DFT results

| formula | space group | system | functional | V/N [A^3/atom] |
|---|---|---|---|---|
| orthorhombic ScPb₂TaO₆ | Pmm2, No. 25 | -1% uniaxial strain parallel to [001] | MACE-MPA-0 (machine-learned potential) | 14.2 |
| orthorhombic Ge₃Si₅ | Amm2, No. 38 | -1.6% uniaxial strain parallel to [010] | SevenNet-l3i5 (machine-learned potential) | 21.4 |
| CaSc2Sn2 | P4mm | at 6 GPa | PET-MAD-S 1.6 (machine-learned potential) | 30.2 |
| hexagonal NbMoN₂ | P-6m2, No. 187 | pressurized to 5 GPa | DFT-PBEsol | 10.1 |
| monoclinic SiGe | Cm, No. 8 | - | DFT (LDA) | 20.6 |
| cubic KCaWNbO₆ | F-43m, No. 216 | pressurized to 10 GPa | DFT (r2SCAN) | 12.0 |
| trigonal MoSeTe | P3m1, No. 156 | under biaxial strain of +0.75% in the (0001) plane | PBE+D3(BJ) | 22.1 |
| monoclinic TiMo₂SnSe₈ | C2/m, No. 12 | -2% uniaxial strain parallel to [001] | PET-MAD-S 1.6 (machine-learned potential) | 23.3 |